Relaxed structures from a DFT study of interstitial Ga near the interface of amorphous Al2O3 on amorphous InGaZn4O7

They can include metastable forms and reference structures, such as a clean host or a free molecule. Learned potentials proposed many of the starting structures, and made any amorphous part.

A periodic cell (Al52Ga12In11O155Zn44, charge +2, net moment 1 μB), relaxed in r2SCAN:
274
Lattice="11 0 0 0 11 0 0 0 25.5228" pbc="T T T"
Zn 3.492 4.417 0.009
Zn 0.534 1.387 0.134
O 5.533 3.964 0.122
Zn 10.33 7.836 0.097
O 8.406 7.586 0.166
Al 10.635 4.587 0.375
Zn 5.084 8.576 0.407
Ga 6.614 0.438 0.477
In 7.287 5.622 0.511
Zn 2.138 7.058 0.56
O 6.963 9.659 0.61
O 3.232 8.903 0.789
Zn 8.52 2.364 1.382
O 2.956 5.555 1.448
O 5.989 7.081 1.47
O 3.839 1.855 1.608
O 10.355 1.664 1.745
O 7.672 4.053 2.042
O 6.755 1.325 2.099
In 7.77 8.307 2.115
In 5.545 3.124 2.217
O 10.793 4.499 2.179
O 1.159 7.611 2.267
Zn 4.419 6.403 2.448
Zn 10.673 10.959 2.545
Zn 1.366 5.667 2.698
Zn 2.664 9.054 2.697
O 9.47 9.524 2.829
O 8.998 6.815 2.994
O 1.581 10.732 2.961
Ga 3.028 1.044 3.065
Zn 0.271 2.776 3.182
O 4.815 4.758 3.389
Zn 10.6 7.921 3.365
Zn 6.036 0.195 3.539
In 8.985 4.83 3.602
O 4.142 10.668 3.636
O 3.817 7.768 3.717
O 6.924 9.391 3.659
O 2.046 2.416 3.853
O 4.886 2.205 4.147
Ga 8.597 10.189 4.458
O 1.859 5.425 4.601
Zn 5.414 8.463 4.58
O 10.183 0.295 4.713
O 10.246 3.389 4.798
In 3.338 3.789 4.804
Zn 5.911 5.342 4.866
Zn 0.94 10.401 4.883
O 7.458 4.113 5
O 0.76 8.401 4.966
O 7.377 0.519 5.128
Zn 2.491 7.296 5.108
O 6.436 7.012 5.521
Zn 4.161 0.077 5.586
In 6.293 2.458 5.673
O 9.285 5.863 5.654
O 8.959 8.914 5.775
Zn 9.67 1.689 5.951
In 0.348 4.778 6.03
Ga 8.124 7.303 6.021
O 2.289 0.068 6.124
O 5.288 9.58 6.12
O 4.869 4.244 6.2
Ga 8.382 4.324 6.675
O 1.981 3.545 6.76
O 3.255 7.798 6.832
In 10.721 8.114 6.788
Zn 6.683 10.751 6.848
O 5.194 1.2 6.906
Zn 1.701 1.626 7.022
O 8.094 2.4 6.973
O 0.778 6.365 7.404
Zn 2.527 9.541 7.398
O 10.854 1.46 7.626
O 9.915 4.361 7.731
Zn 5.052 8.582 7.737
Zn 5.088 5.23 7.815
O 8.78 7.375 7.877
O 0.73 9.337 8.029
O 7.082 4.56 8.087
Zn 2.544 6.76 8.266
Zn 4.319 1.039 8.6
Ga 2.325 3.775 8.61
O 5.62 6.944 8.586
O 6.707 9.909 8.589
Zn 7.224 2.619 8.719
O 3.87 10.09 8.752
Zn 0.223 10.971 8.823
Zn 10.366 2.845 8.871
Zn 10.602 5.786 8.909
Zn 7.491 6.191 8.941
O 2.688 2.019 9.003
O 3.494 5.098 9.039
In 8.343 8.907 9.324
O 0.768 4.1 9.599
O 5.869 1.718 9.741
O 9.613 10.428 9.823
O 2.608 7.547 10.003
O 8.807 2.38 10.097
O 10.552 7.055 10.323
Zn 5.72 10.457 10.332
O 1.329 0.051 10.466
Zn 5.529 7.317 10.478
O 7.601 7.326 10.506
In 2.924 9.583 10.616
Ga 8.689 0.654 10.911
Zn 3.533 5.295 11.131
Ga 1.184 7.273 11.114
In 2.304 1.76 11.246
Ga 5.454 2.607 11.288
O 6.661 4.044 11.32
O 4.847 8.903 11.297
O 4.041 0.368 11.386
O 7.289 10.639 11.421
O 3.803 3.372 11.533
Ga 8.42 3.641 11.462
Zn 0.513 4.467 11.538
Zn 10.889 10.107 11.559
O 9.609 4.971 11.753
Zn 9.066 7.031 11.758
O 4.998 6.211 12.027
O 1.279 8.844 12.047
O 1.801 5.817 12.145
O 0.664 2.704 12.22
O 9.835 0.516 12.322
O 9.471 8.732 12.666
Zn 6.48 5.351 12.866
O 8.394 2.569 12.982
Zn 4.799 7.928 13.039
Al 4.263 0.507 13.14
O 5.624 1.75 13.087
Zn 7.855 9.751 13.062
Ga 10.198 2.077 13.281
O 2.925 1.553 13.433
O 8.046 6.311 13.597
Zn 0.067 8.574 13.731
Zn 4.223 3.253 13.843
Zn 9.73 5.43 13.834
O 3.082 7.592 13.929
Al 2.115 6.1 14.079
O 6.431 8.472 14.066
Ga 7.037 2.366 14.221
Zn 1.577 2.662 14.226
O 2.669 4.393 14.25
O 4.271 10.094 14.23
O 0.318 6.674 14.304
O 10.395 3.786 14.416
O 6.196 4.068 14.388
O 0.14 1.363 14.629
O 7.19 10.82 14.594
O 1.239 9.722 14.777
Al 7.621 7.438 14.95
Al 2.877 9.056 14.9
Al 5.801 9.85 15.253
Al 0.331 10.996 15.62
O 7.803 1.933 15.835
O 4.181 2.812 15.824
O 9.103 7.804 15.839
Al 8.118 0.212 16.037
Al 6.077 4.921 16.002
O 9.675 10.403 15.964
Al 10.712 3.735 16.132
Al 3.003 4.222 16.137
O 4.401 5.417 16.075
O 1.99 6.047 16.057
O 6.72 6.54 16.122
Al 0.335 6.703 16.141
O 1.428 3.201 16.277
O 3.247 8.666 16.535
O 5.296 0.14 16.559
O 10.231 5.424 16.661
O 6.498 8.984 16.669
O 7.484 4.269 16.952
Al 9.755 8.947 16.986
O 0.863 0.475 17.147
Al 4.726 1.733 17.068
O 0.396 8.237 17.058
O 9.804 2.883 17.306
Al 3.476 6.269 17.433
Al 1.555 1.958 17.603
Al 7.914 2.591 17.554
Al 8.688 5.388 17.618
Al 6.399 7.49 17.747
O 7.709 0.084 17.772
Al 2.026 8.697 17.791
O 3.229 1.505 17.989
O 3.053 4.556 17.95
Al 6.074 10.267 17.983
O 6.053 2.465 18.077
O 5.023 6.505 18.373
O 7.779 6.618 18.509
O 2.444 7.185 18.565
O 9.457 9.44 18.668
O 2.257 10.015 18.897
O 1.029 2.909 18.984
O 5.886 8.81 19.014
O 8.688 1.946 19.154
Al 10.146 3.068 19.165
O 9.178 4.607 19.164
O 5.113 0.174 19.332
Al 8.916 0.166 19.261
Al 3.338 0.344 19.309
Al 2.464 4.13 19.552
Al 5.694 3.078 19.689
O 6.427 4.673 20.032
O 1.084 5.312 20.036
Al 5.159 5.908 20.03
O 3.909 3.042 20.118
O 0.7 8.405 20.144
Al 9.975 8.521 20.072
Al 8.12 5.644 20.169
O 10.65 0.268 20.26
Al 1.984 6.972 20.293
Al 1.171 10.142 20.424
O 9.262 7.029 20.471
Al 4.987 8.625 20.532
O 3.533 5.547 20.584
O 7.751 10.753 20.572
O 2.423 0.431 20.825
Al 6.113 0.319 20.89
O 10.457 3.042 20.997
O 3.273 8.31 20.959
O 5.915 2.053 21.125
O 5.837 7.141 21.12
Al 0.493 4.41 21.411
O 5.273 9.945 21.644
Al 10.715 1.429 21.687
O 9.541 9.184 21.686
Al 4.264 2.561 21.829
O 2.108 3.786 21.98
O 8.357 5.536 22.025
O 1.786 6.647 22.123
Al 9.012 7.277 22.208
Al 8.369 10.433 22.256
O 0.926 10.073 22.369
Al 3.24 5.316 22.454
Al 2.314 0.308 22.616
O 9.221 1.069 22.556
O 4.655 4.043 22.749
Al 2.94 8.039 22.745
O 3.954 1.106 22.785
O 1.038 1.627 22.944
O 6.802 0.291 22.977
O 10.755 4.84 22.976
Al 5.932 7.204 23.005
O 7.591 7.939 22.962
O 4.184 6.795 23.09
Al 8.94 4.551 23.331
O 10.403 7.485 23.346
O 7.525 3.346 23.363
Al 10.583 9.328 23.35
Al 5.027 10.511 23.378
Al 7.868 1.63 23.54
O 3.232 9.799 23.469
Al 1.619 3.283 23.733
Al 0.845 6.337 23.691
Al 5.985 4.172 23.889
O 8.906 9.887 23.943
O 2.248 5.078 24.048
O 6.48 5.835 24.065
O 5.719 8.815 24.097
O 1.956 7.81 24.277
Al 7.613 8.825 24.555
O 3.029 2.752 24.689
Al 2.098 9.534 25.004
O 5.015 0.37 25.065
O 0.4 3.216 25.1
O 9.025 4.702 25.123
O 0.261 9.488 25.079
O 7.957 1.46 25.271
O 2.107 0.32 25.363
Al 3.568 1.322 25.474
O 0.314 6.153 25.475

A periodic cell (Al52Ga12In11O155Zn44, charge +1), relaxed in r2SCAN:
274
Lattice="11 0 0 0 11 0 0 0 25.5228" pbc="T T T"
Zn 0.508 1.318 0.112
Zn 3.508 4.368 0.062
O 5.467 3.905 0.172
O 8.531 7.724 0.178
Al 10.636 4.58 0.338
Zn 2.255 6.892 0.338
Zn 5.034 8.59 0.351
Ga 6.605 0.456 0.464
Zn 10.483 7.877 0.456
O 6.973 9.693 0.587
In 7.468 5.757 0.658
O 3.151 8.797 0.781
Zn 8.564 2.262 1.397
O 5.908 7.173 1.415
O 2.921 5.55 1.494
O 3.894 1.822 1.651
O 10.382 1.523 1.755
O 7.675 3.882 2.049
O 6.791 1.296 2.09
O 10.779 4.465 2.131
In 7.702 8.383 2.109
In 5.608 3.128 2.249
O 0.789 7.594 2.177
Zn 4.438 6.422 2.422
O 8.46 6.468 2.513
Zn 1.274 5.696 2.634
Zn 2.363 8.852 2.608
Zn 10.666 10.855 2.664
Ga 3.024 0.933 3.018
O 9.486 9.347 2.98
O 1.614 10.64 2.999
Zn 0.299 2.74 3.103
O 4.854 4.806 3.406
In 8.921 4.758 3.565
Zn 6.168 0.394 3.676
O 3.703 7.788 3.659
Zn 10.511 7.753 3.658
O 6.917 9.442 3.701
O 4.276 10.755 3.714
O 2.094 2.374 3.785
O 5.092 2.268 4.254
Zn 5.173 8.83 4.38
O 1.757 5.437 4.548
O 10.181 3.313 4.631
Ga 8.627 10.132 4.561
O 10.269 0.229 4.719
In 3.268 3.843 4.722
Zn 5.875 5.523 4.915
O 9.727 6.445 5.01
O 0.895 8.429 4.998
Zn 1.056 10.396 5.005
Zn 2.517 7.233 5.146
O 7.513 0.516 5.213
O 7.536 4.41 5.206
Zn 4.247 0.37 5.603
O 6.474 7.164 5.654
Zn 9.608 1.656 5.857
In 6.279 2.786 5.889
In 0.143 4.798 5.956
Ga 8.252 7.247 5.981
O 8.975 8.961 5.953
O 4.701 4.408 6.128
O 5.127 9.654 6.132
O 2.408 0.169 6.165
O 1.85 3.583 6.657
O 3.337 7.692 6.845
In 10.813 8.099 6.797
Zn 6.677 10.715 6.832
Ga 8.527 4.243 6.949
O 5.335 1.306 6.998
Zn 1.617 1.65 7.021
O 8.176 2.364 7.023
Zn 5.373 8.109 7.251
Zn 2.855 9.567 7.425
O 0.684 6.272 7.488
O 10.78 1.52 7.615
O 8.887 7.128 7.803
O 0.922 9.433 7.817
Zn 4.947 5.108 7.902
O 6.741 4.227 7.95
Zn 2.466 6.8 8.295
O 6.786 9.655 8.423
Ga 2.162 3.855 8.493
Zn 4.285 1.151 8.605
O 5.693 6.773 8.589
Zn 0.158 10.918 8.717
Zn 7.128 2.441 8.764
Zn 10.137 2.868 8.84
O 2.635 2.11 8.886
O 3.92 10.271 8.923
Zn 10.414 5.81 8.982
O 3.355 5.102 9.063
Zn 7.441 5.807 9.058
O 8.96 4.532 9.333
In 8.392 8.669 9.267
O 0.621 4.06 9.494
O 9.603 10.26 9.745
O 5.799 1.535 9.854
O 2.552 7.656 9.974
O 8.689 2.127 10.061
Zn 5.738 10.264 10.071
O 1.239 0.056 10.348
O 10.531 7.187 10.325
Zn 5.522 7.345 10.423
O 7.59 7.183 10.498
In 2.897 9.644 10.701
Ga 8.627 0.466 10.862
In 2.238 1.774 11.028
Ga 8.499 3.736 11.149
Ga 1.174 7.307 11.115
Zn 3.533 5.191 11.188
O 6.669 4 11.251
O 4.831 8.91 11.287
O 7.253 10.391 11.3
Ga 5.482 2.546 11.362
O 3.784 3.265 11.502
Zn 0.506 4.459 11.472
Zn 10.853 10.075 11.494
O 3.648 0.38 11.73
Zn 9.072 7.005 11.789
O 9.681 4.988 11.857
O 4.995 6.19 11.959
O 1.79 5.809 12.092
O 1.267 8.877 12.064
O 9.803 0.499 12.249
O 0.771 2.699 12.19
O 9.457 8.725 12.661
Zn 6.52 5.351 12.769
O 8.471 2.698 12.861
Zn 4.771 7.885 13.01
Zn 7.77 9.623 13.021
O 5.721 1.664 13.069
Ga 10.217 2.065 13.189
Al 4.221 0.555 13.364
O 8.046 6.277 13.603
Zn 0.055 8.612 13.72
Zn 9.702 5.327 13.829
O 3.049 7.563 13.896
Zn 4.335 3.311 14.025
Ga 7.141 2.459 14.113
Al 2.056 6.097 14.058
O 6.388 8.36 14.096
O 3.258 1.683 14.2
Zn 1.626 2.678 14.181
O 2.733 4.436 14.245
O 0.256 6.691 14.234
O 6.202 4.106 14.308
O 4.268 10.013 14.305
O 0.244 1.275 14.444
O 10.503 3.733 14.402
O 7.22 10.684 14.588
O 1.271 9.659 14.842
Al 2.893 8.963 14.946
Al 7.595 7.341 14.978
Al 5.814 9.79 15.255
Al 0.379 0.013 15.574
O 7.825 1.918 15.749
O 9.079 7.825 15.84
O 9.721 10.428 15.941
Al 8.145 0.207 15.968
Al 5.907 4.795 16.047
O 4.352 5.696 16.007
O 1.848 6.03 16.004
O 4.596 3.245 16.126
Al 10.762 3.771 16.123
Al 0.205 6.728 16.069
Al 2.984 4.425 16.155
O 6.819 6.394 16.214
O 1.5 3.254 16.26
O 5.331 0.171 16.545
O 10.12 5.424 16.585
O 3.212 8.453 16.591
O 6.407 8.921 16.691
O 7.402 4.168 16.965
Al 9.741 8.979 16.971
O 0.895 0.535 17.09
Al 4.833 1.792 17.097
O 0.349 8.219 17.064
O 9.85 2.863 17.252
Al 3.5 6.492 17.402
Al 1.609 2.001 17.548
Al 7.954 2.542 17.532
Al 8.552 5.382 17.535
O 7.74 0.052 17.713
Al 6.413 7.472 17.79
Al 1.942 8.677 17.826
O 3.282 1.54 17.932
O 3.073 4.719 17.937
Al 6.085 10.265 17.977
O 6.156 2.35 18.193
O 5.015 6.564 18.427
O 7.773 6.609 18.559
O 2.41 7.206 18.616
O 9.465 9.438 18.666
O 1.083 2.944 18.936
O 2.222 10.047 18.853
O 8.767 1.918 19.111
Al 10.185 3.081 19.111
O 9.162 4.585 19.086
O 5.962 8.831 19.063
Al 8.933 0.154 19.243
O 5.087 0.152 19.322
Al 3.325 0.362 19.265
Al 2.497 4.189 19.496
Al 5.725 3.089 19.72
O 6.436 4.686 20.044
O 3.921 3.083 20.108
O 1.108 5.304 20.056
Al 8.163 5.623 20.145
Al 5.17 5.923 20.067
O 0.71 8.417 20.147
Al 9.982 8.505 20.063
O 10.658 0.26 20.265
Al 1.994 6.966 20.323
Al 1.166 10.149 20.423
O 9.325 6.988 20.465
O 3.548 5.562 20.627
Al 5.013 8.634 20.552
O 7.743 10.798 20.55
O 2.428 0.428 20.804
Al 6.095 0.336 20.868
O 10.503 3.041 20.95
O 3.285 8.322 20.97
O 5.895 2.062 21.153
O 5.832 7.151 21.176
Al 0.533 4.386 21.419
O 9.5 9.181 21.649
O 5.268 9.973 21.646
Al 10.714 1.438 21.672
Al 4.246 2.608 21.846
O 2.141 3.776 22.045
O 8.341 5.54 22.016
O 1.802 6.63 22.135
Al 9.004 7.287 22.187
Al 8.382 10.474 22.227
O 0.922 10.064 22.377
O 9.204 1.124 22.523
Al 3.254 5.326 22.501
Al 2.317 0.311 22.596
Al 2.946 8.056 22.741
O 3.934 1.135 22.785
O 4.675 4.067 22.808
O 1.03 1.614 22.948
O 6.805 0.307 22.978
O 10.754 4.819 22.971
O 7.608 7.923 23.004
Al 5.947 7.208 23.068
O 4.184 6.815 23.152
Al 8.914 4.578 23.34
O 10.403 7.485 23.284
O 7.508 3.373 23.396
Al 10.582 9.299 23.382
Al 5.037 10.534 23.372
Al 7.857 1.655 23.531
O 3.232 9.818 23.482
Al 0.784 6.354 23.659
Al 1.607 3.272 23.764
O 8.931 9.937 23.901
Al 5.993 4.207 23.991
O 2.256 5.097 24.102
O 5.727 8.85 24.087
O 6.499 5.866 24.197
O 1.91 7.843 24.226
Al 7.679 8.861 24.559
O 2.984 2.73 24.742
Al 2.079 9.536 25.003
O 5.007 0.374 25.064
O 0.365 3.17 25.102
O 9.03 4.728 25.122
O 0.257 9.509 25.108
O 7.968 1.451 25.255
O 0.324 6.145 25.446
O 2.131 0.295 25.454
Al 3.574 1.318 25.51

A periodic cell (Al52Ga12In11O155Zn44, charge +3), relaxed in r2SCAN:
274
Lattice="11 0 0 0 11 0 0 0 25.5228" pbc="T T T"
Zn 3.48 4.419 0.004
Zn 10.32 7.843 0.04
Zn 0.513 1.377 0.115
O 5.532 3.963 0.134
O 8.398 7.581 0.205
Al 10.609 4.591 0.363
Zn 5.04 8.561 0.37
Ga 6.597 0.456 0.458
In 7.24 5.611 0.494
Zn 2.119 7.039 0.534
O 6.942 9.676 0.576
O 3.201 8.882 0.791
Zn 8.512 2.362 1.366
O 2.938 5.557 1.445
O 5.969 7.087 1.469
O 3.838 1.822 1.628
O 10.353 1.682 1.765
O 7.683 4.065 2.047
O 6.759 1.331 2.089
In 7.722 8.381 2.07
In 5.518 3.104 2.219
O 10.745 4.537 2.187
O 1.104 7.584 2.244
Zn 4.402 6.401 2.455
Zn 10.673 10.991 2.595
Zn 1.377 5.666 2.71
Zn 2.622 9.032 2.688
O 9.453 9.543 2.816
O 1.562 10.7 3.012
Ga 3.007 0.999 3.07
Zn 0.301 2.777 3.176
O 8.821 6.896 3.284
Zn 10.623 8.018 3.344
O 4.761 4.726 3.367
Zn 6.026 0.238 3.562
In 9.015 4.729 3.597
O 3.752 7.757 3.709
O 6.912 9.415 3.653
O 4.148 10.663 3.657
O 2.066 2.41 3.833
O 4.942 2.197 4.168
Ga 8.586 10.22 4.473
O 1.849 5.401 4.602
Zn 5.341 8.491 4.561
O 10.178 0.289 4.743
O 10.283 3.372 4.797
In 3.332 3.762 4.829
Zn 5.866 5.301 4.838
O 7.477 4.141 5.005
O 0.71 8.373 4.978
Zn 0.921 10.368 4.977
Ga 8.202 7.247 5.084
Zn 2.446 7.285 5.136
O 7.388 0.53 5.152
O 6.444 7 5.292
Zn 4.177 0.085 5.612
In 6.324 2.47 5.709
O 9.34 5.867 5.663
O 8.882 8.831 5.691
Zn 9.691 1.703 5.991
O 2.311 0.098 6.119
In 0.367 4.767 6.071
O 5.302 9.58 6.114
O 4.875 4.241 6.205
Ga 8.387 4.391 6.694
O 2.01 3.542 6.756
O 3.264 7.8 6.819
In 10.581 8.049 6.781
O 5.225 1.198 6.918
Zn 6.697 10.727 6.867
O 8.11 2.448 6.981
Zn 1.736 1.615 7.09
O 0.804 6.374 7.392
Zn 2.499 9.524 7.39
O 10.868 1.51 7.638
O 9.926 4.402 7.741
Zn 5.056 8.608 7.747
Zn 5.107 5.24 7.826
O 0.65 9.429 7.815
O 7.092 4.615 8.083
O 9.073 7.396 8.149
Zn 2.544 6.769 8.264
Zn 4.353 1.031 8.617
Ga 2.348 3.79 8.618
O 5.637 6.969 8.558
O 6.74 9.899 8.605
Zn 7.251 2.672 8.74
O 3.862 10.093 8.714
Zn 7.537 6.343 8.778
Zn 0.229 10.973 8.803
Zn 10.39 2.898 8.893
Zn 10.532 5.936 8.892
O 2.717 2.024 8.975
O 3.516 5.115 9.034
In 8.377 8.94 9.424
O 0.802 4.101 9.598
O 5.905 1.724 9.733
O 9.655 10.47 9.834
O 2.608 7.594 9.976
O 8.824 2.401 10.095
Zn 5.762 10.458 10.348
O 1.359 0.057 10.428
O 10.638 6.997 10.467
Zn 5.575 7.303 10.473
O 7.601 7.317 10.517
In 2.962 9.603 10.607
Ga 8.735 0.684 10.932
Zn 3.567 5.271 11.144
In 2.3 1.771 11.243
Ga 1.269 7.288 11.18
Ga 5.461 2.587 11.289
O 6.658 4.028 11.324
O 4.876 8.903 11.277
O 4.077 0.381 11.363
O 7.356 10.612 11.399
O 3.808 3.353 11.499
Ga 8.415 3.638 11.478
Zn 0.515 4.51 11.516
Zn 10.938 10.12 11.569
O 9.606 4.95 11.773
Zn 9.075 7.021 11.765
O 5.017 6.213 12.019
O 1.347 8.885 12.071
O 0.68 2.74 12.218
O 1.865 5.804 12.159
O 9.895 0.535 12.322
O 9.499 8.745 12.653
Zn 6.493 5.349 12.865
O 8.395 2.526 12.966
Zn 4.814 7.93 13.027
Al 4.271 0.5 13.129
O 5.63 1.741 13.084
Zn 7.883 9.746 13.073
Ga 10.22 2.1 13.289
O 2.929 1.541 13.407
O 8.055 6.314 13.592
Zn 0.077 8.578 13.737
Zn 9.741 5.433 13.835
Zn 4.245 3.243 13.856
O 3.105 7.585 13.928
Al 2.143 6.089 14.086
O 6.445 8.474 14.056
Ga 7.048 2.352 14.221
Zn 1.6 2.657 14.225
O 4.279 10.087 14.216
O 2.689 4.378 14.255
O 0.335 6.669 14.291
O 10.374 3.778 14.42
O 6.207 4.058 14.382
O 0.164 1.366 14.629
O 7.198 10.823 14.585
O 1.248 9.717 14.789
Al 7.626 7.435 14.947
Al 2.888 9.049 14.896
Al 5.81 9.847 15.242
Al 0.338 10.997 15.621
O 7.808 1.929 15.837
O 4.185 2.798 15.823
O 9.113 7.801 15.828
Al 8.124 0.209 16.034
Al 6.085 4.914 15.998
O 9.68 10.4 15.956
Al 10.713 3.727 16.132
Al 3.012 4.211 16.14
O 4.409 5.407 16.073
O 1.998 6.044 16.05
O 6.725 6.534 16.116
Al 0.34 6.697 16.132
O 1.43 3.2 16.277
O 5.299 0.132 16.548
O 3.258 8.652 16.532
O 10.236 5.419 16.655
O 6.503 8.977 16.659
O 7.487 4.264 16.952
Al 9.761 8.944 16.979
Al 4.729 1.722 17.067
O 0.399 8.229 17.053
O 0.853 0.472 17.156
O 9.806 2.877 17.308
Al 3.479 6.269 17.423
Al 1.55 1.955 17.6
Al 7.914 2.587 17.554
Al 8.693 5.382 17.614
Al 6.401 7.483 17.742
O 7.708 0.077 17.767
Al 2.029 8.688 17.781
O 3.056 4.555 17.947
O 3.225 1.502 17.981
Al 6.074 10.257 17.97
O 6.052 2.459 18.078
O 5.022 6.505 18.37
O 7.779 6.611 18.505
O 2.442 7.178 18.562
O 9.454 9.433 18.661
O 2.253 10.004 18.891
O 1.028 2.905 18.985
O 5.887 8.807 19.01
O 8.685 1.94 19.154
Al 10.143 3.06 19.162
O 9.178 4.6 19.163
O 5.103 0.167 19.314
Al 8.911 0.16 19.253
Al 3.328 0.337 19.295
Al 2.456 4.125 19.538
Al 5.686 3.077 19.686
O 6.419 4.67 20.034
O 1.081 5.303 20.036
Al 5.151 5.906 20.026
O 3.9 3.042 20.114
O 0.691 8.396 20.145
Al 9.966 8.511 20.064
Al 8.114 5.635 20.159
O 10.641 0.259 20.258
Al 1.976 6.965 20.286
Al 1.163 10.135 20.408
O 9.257 7.018 20.47
Al 4.977 8.625 20.523
O 3.527 5.544 20.588
O 7.741 10.752 20.568
O 2.413 0.432 20.813
Al 6.099 0.315 20.859
O 10.452 3.032 20.999
O 3.264 8.308 20.959
O 5.901 2.044 21.122
O 5.824 7.142 21.121
Al 0.487 4.399 21.407
O 5.262 9.951 21.635
Al 10.709 1.418 21.683
O 9.523 9.175 21.681
Al 4.248 2.554 21.819
O 2.098 3.776 21.993
O 8.343 5.528 22.022
O 1.774 6.64 22.12
Al 8.998 7.268 22.201
Al 8.355 10.432 22.247
O 0.917 10.069 22.356
Al 3.227 5.31 22.45
Al 2.304 0.303 22.599
O 9.215 1.059 22.556
Al 2.925 8.036 22.737
O 3.936 1.106 22.786
O 4.636 4.029 22.757
O 6.795 0.282 22.993
O 1.026 1.614 22.96
O 10.744 4.83 22.978
Al 5.913 7.196 22.994
O 7.582 7.911 22.978
O 4.165 6.79 23.096
Al 8.928 4.544 23.322
O 10.388 7.481 23.347
Al 10.57 9.329 23.326
O 7.513 3.34 23.362
Al 5.013 10.522 23.364
Al 7.861 1.624 23.532
O 3.216 9.802 23.474
Al 1.606 3.277 23.739
Al 0.831 6.329 23.677
Al 5.972 4.157 23.88
O 8.894 9.874 23.937
O 2.235 5.074 24.054
O 6.45 5.825 24.062
O 5.702 8.809 24.086
O 1.934 7.81 24.268
Al 7.595 8.823 24.541
O 3.005 2.745 24.717
Al 2.079 9.533 24.997
O 4.996 0.372 25.064
O 0.379 3.213 25.112
O 8.998 4.707 25.121
O 0.244 9.5 25.06
O 7.959 1.461 25.266
O 2.09 0.306 25.414
Al 3.547 1.31 25.488
O 0.295 6.151 25.467
